DFT results

4H-silicon carbide, C-site B (B(C)), 4H polytype, quasi-cubic (k) C site, neutral, 1 unpaired electron, averaged over directions | HSE06 (partly with r2SCAN force constants) + T-matrix and Boltzmann transport (remark: the same calculation in r2SCAN missed its lab check; leaves out scattering by the defect's spin or reorientation; rough, as its electronic state depends on the k-points; the force constants are rough) | κL at 300 K with 1 × 10¹⁷ defects/cm³: 469 W m⁻¹ K⁻¹ | κ_lat(300 K) at a defect concentration of 1×10¹⁸ cm⁻³: 450 W m⁻¹ K⁻¹ | κ_lat(300 K) at a defect concentration of 1×10¹⁹ cm⁻³: 353 W m⁻¹ K⁻¹ | lattice thermal conductivity at 300 K for a defect concentration of 1 × 10²⁰ cm⁻³: 178 W m⁻¹ K⁻¹